Computed values

Task: estimate the r2SCAN meta-GGA result for Sc5Ge3 [I4/mcm, no. 140].
Answer: magnetic moment per atom 0.13 Bohr magnetons per atom

Task: estimate the r²SCAN+rVV10 result for C9H6F3NOS [P21].
Answer: conduction-band density-of-states effective mass 9.7 m0, effective density of states in the conduction band at 300 K 7.6e+20 per cm³, CB1–CB2 separation 0.00 eV, hole effective mass m_h* 3.3 m0, hole density-of-states effective mass 7.6 m0 and effective density of states in the valence band at 300 K 5.2e+20 per cm³

Q: What does r2SCAN meta-GGA give for CaTi2Sb2O [P4/mmm, no. 123]?
A: The mean Bader atomic volume of calcium is 15.8 Å^3, the mean Bader atomic volume of titanium is 10.7 Å^3, the mean Bader atomic volume of antimony is 38.9 Å^3 and the mean Bader atomic volume of oxygen is 12.6 Å^3.

Task: estimate the r2SCAN meta-GGA result for Sc3RhPt2 [Cmmm].
Answer: imaginary part of the interband dielectric function at 0.5 eV 50, imaginary part of the interband dielectric function at 0.75 eV 18, imaginary part of the interband dielectric function at 1 eV 10, imaginary part of the interband dielectric function at 1.25 eV 7.9, imaginary part of the interband dielectric function at 1.5 eV 7.8 and imaginary part of the interband dielectric function at 2 eV 6.9